Computed values

crystal & space group & case & functional & remark & result \\
\hline
YCd4PO4 & P4/mmm & +2.4% biaxial strain in the (001) plane & rev-vdW-DF2 & doubtful: it includes the strain energy of another functional's geometry & E(ε) − E(0) 16.50 meV per atom \\
monoclinic titanium tungsten molybdenum silicide Ti$_2$WMoSi$_4$ & No. 6 & (001) in-plane biaxial strain of +3%, no out-of-plane cell relaxation & PET-MAD-S 1.6 (machine-learned potential) & doubtful: it relaxed to a cell whose proportions differ from the given one's by over 8% & E(ε) − E(0) 33.17 meV per atom; average in-plane stress (σ$_{xx}$ + σ$_{yy}$)/2 (tensile > 0) 11.55 GPa \\
Cs2SnI6 & Fm-3m & +2% uniaxial strain along [001], other dimensions held & r2SCAN & - & E(ε) − E(0) 0.711 meV per atom; uniaxial normal stress (compression negative) 0.275 GPa \\
rhombohedral Mn-Os-Pt-Ga compound MnOsPtGa & No. 160 & [0001] axis strained uniaxially by +1.5% & PET-OMat-S (machine-learned potential) & - & E(ε) − E(0) 2.620 meV per atom; uniaxial normal stress (compression negative) 3.828 GPa \\
monoclinic calcium magnesium cadmium chloride CaMgCd$_2$Cl$_8$ & No. 10 & [010]–[100] shear strain: +3.38% & PBE+D3(BJ) & - & E(ε) − E(0) 1.482 meV per atom; shear component of the stress tensor 0.563 GPa \\
Cd5HgS2Se4 & P3m1 & +2.4% biaxial strain in the (0001) plane, other dimensions held & PET-OMAD-S (machine-learned potential) & - & E(ε) − E(0) 11.12 meV per atom; average in-plane stress (σ$_{xx}$ + σ$_{yy}$)/2 (tensile > 0) 2.596 GPa \\
tetragonal tungsten rhenium oxide WReO$_6$ & No. 123 & (110) plane strained biaxially by +1.5% & PET-MAD-S 1.6 (machine-learned potential) & - & E(ε) − E(0) 7.822 meV per atom; average in-plane stress (σ$_{xx}$ + σ$_{yy}$)/2 (tensile > 0) 6.105 GPa \\
orthorhombic barium titanium tin oxide Ba$_2$TiSnO$_6$ & No. 25 & (001) in-plane biaxial strain of +2%, no out-of-plane cell relaxation & PBE & - & E(ε) − E(0) 10.59 meV per atom; average in-plane stress (σ$_{xx}$ + σ$_{yy}$)/2 (tensile > 0) 6.111 GPa \\
monoclinic In$_2$Ga$_2$PAs$_3$ & No. 6 & (001) plane strained biaxially by -2.4% & PBEsol & - & E(ε) − E(0) 11.91 meV per atom; average in-plane stress (σ$_{xx}$ + σ$_{yy}$)/2 (tensile > 0) -3.221 GPa \\
L1₁-ordered PtCu & - & (0001) in-plane biaxial strain of +2%, no out-of-plane cell relaxation & PBE & doubtful & E(ε) − E(0) 15.09 meV per atom \\
tetragonal hafnium zirconium oxide Hf$_3$ZrO$_8$ & No. 121 & [001] axis strained uniaxially by -1% & PBEsol & - & E(ε) − E(0) 1.279 meV per atom; uniaxial normal stress (compression negative) -3.357 GPa \\
corundum-type indium oxide & No. 167 & (10-10) plane strained biaxially by -0.5% & PBE & - & E(ε) − E(0) 0.552 meV per atom; average in-plane stress (σ$_{xx}$ + σ$_{yy}$)/2 (tensile > 0) -1.108 GPa \\
cubic Ti-Mo-Al compound TiMo$_6$Al & No. 200 & [111] axis strained uniaxially by -1.5% & PET-OMat-S (machine-learned potential) & - & E(ε) − E(0) 2.636 meV per atom; uniaxial normal stress (compression negative) -3.526 GPa \\
monoclinic Ru$_2$SnSeS$_2$ & No. 7 & (010) plane strained biaxially by -1% & PBE & - & E(ε) − E(0) 2.915 meV per atom; average in-plane stress (σ$_{xx}$ + σ$_{yy}$)/2 (tensile > 0) -2.477 GPa \\
orthorhombic tungsten palladium silicide WPdSi & No. 62 & (001) plane strained biaxially by +2% & PET-MAD-S 1.6 (machine-learned potential) & doubtful: it relaxed to a cell whose proportions differ from the given one's by over 8% & E(ε) − E(0) 8.250 meV per atom; average in-plane stress (σ$_{xx}$ + σ$_{yy}$)/2 (tensile > 0) 4.468 GPa \\
monoclinic W-Mo compound W$_3$Mo$_5$ & No. 12 & [001]–[010] shear strain: +6.75% & EAM (force field) & - & E(ε) − E(0) 31.35 meV per atom; shear component of the stress tensor 9.245 GPa \\